At the hybrid DFT (HSE06) level, Pd at an interstitial site (Pd$_\text{i}$) in ordered Ga$_{0.125}$Al$_{0.875}$N [No. 8] (ordered alloy) (remark: a lower state may be missing; less sure for a partly filled d or f shell; the host's gap may be too narrow; this method missed its lab check) shows a double donor level (+2/+1) above E$_v$ of 1.35 eV and a double donor level (+2/+1) below E$_c$ of 3.88 eV.
At the DFT (r2SCAN) level, Sb on Si's site next to interstitial Si in diamond cubic Si [Fd-3m] (net spin 0 μB at charge +1 and 1 μB at charge 0, in a metastable form at charge +1) (remark: it has rearranged away from the named sites; one charge would lose its carrier to a band; this method missed its lab check) shows a donor level (+1/0) above E$_v$ of -0.04 eV and a donor level (+1/0) below E$_c$ of 0.81 eV.
According to DD-RSH-CAM, a Ru substitutional on Al (RuAl) in ordered AlSb$_{0.75}$As$_{0.25}$ [No. 215] (ordered alloy) (remark: spin-orbit coupling matters here, and is left out; less sure for a partly filled d or f shell) has a donor level (+1/0) above E$_v$ of 0.35 eV, a donor level (+1/0) below E$_c$ of 1.12 eV, an acceptor level (0/−1) above E$_v$ of 0.98 eV and an acceptor level (0/−1) below E$_c$ of 0.50 eV.
According to hybrid DFT (HSE06), the C–vacancy complex (CSi–VN) in β-Si$_3$N$_4$ (3-coordinate N site, mean N–Si bond length 1.73 Å, spin-only moments 0 μB (charge +1) and 1 μB (charge 0)) has a donor level (+1/0) above E$_v$ of 3.11 eV and a donor level (+1/0) below E$_c$ of 2.66 eV.
At the HSEsol level, Li on Mg's site next to Sc on Mg's site in MgO [Fm-3m] (in its lowest form at each charge) (remark: one charge would lose its carrier to a band; not checked against measurements) shows a donor level (+1/0) above E$_v$ of -0.04 eV, a pressure coefficient of ε(+1/0) − E$_V$ of -8 meV/GPa and a ∂(E$_{CBM}$ − ε(+1/0))/∂P of 71 meV/GPa.
According to DFT (r2SCAN), a Re substitutional on Al (ReAl) in alpha-Al$_2$O$_3$ (total spin moment of 3 μB in the +1 charge state and 2 μB in the 0 charge state) (remark: this method missed its lab check) has a donor level (+1/0) above E$_v$ of 4.07 eV and a donor level (+1/0) below E$_c$ of 3.08 eV.
At the DD-RSH-CAM level, Mo on Ba's site in rhombohedral BaTiO3 [R3m] (remark: a charge may not be stable; less sure for a partly filled d or f shell) shows a double donor level (+2/+1) above E$_v$ of 3.02 eV and a double donor level (+2/+1) below E$_c$ of 2.17 eV.
According to DFT (r2SCAN), the Ca–H complex (Ca$_\text{Hf}$–H$_\text{i}$) in monoclinic HfO$_2$ (ground-state configuration in each charge state) (remark: the pair may not be bound; not checked against measurements) has a transition level (−1/−3) above E$_v$ of 3.77 eV, a pressure coefficient of ε(-1/-3) − E$_V$ of 17 meV/GPa and a ∂(E$_{CBM}$ − ε(-1/-3))/∂P of -12 meV/GPa.
According to DD-RSH-CAM, a K substitutional on Hf (KHf) in CdI2-type HfS$_2$ (remark: a lower state may be missing) has a transition level (−1/−3) above E$_v$ of 1.09 eV and a transition level (−1/−3) below E$_c$ of 0.98 eV.
At the DD-RSH-CAM level, Sn on Al's site in InAlP2 [P-4m2] (remark: a lower state may be missing; a charge may not be stable; this method missed its lab check) shows a donor level (+1/0) above E$_v$ of 2.15 eV, a donor level (+1/0) below E$_c$ of 0.23 eV, an acceptor level (0/−1) above E$_v$ of 2.27 eV and an acceptor level (0/−1) below E$_c$ of 0.11 eV.
According to hybrid DFT (HSE06), Zr on Ga's site next to interstitial O in β-Ga2O3 [C2/m] (in its lowest form at each charge) (remark: not checked against measurements) has a transition level (+1/−1) above E$_v$ of 2.43 eV, a pressure coefficient of ε(+1/-1) − E$_V$ of 11 meV/GPa and a ∂(E$_{CBM}$ − ε(+1/-1))/∂P of 35 meV/GPa.
At the HISS level, Re on Al's site in wurtzite AlN [P63mc] (net spin 2 μB at charge +2 and 1 μB at charge +1) (remark: this method missed its lab check) shows a double donor level (+2/+1) above E$_v$ of 2.70 eV and a double donor level (+2/+1) below E$_c$ of 3.91 eV.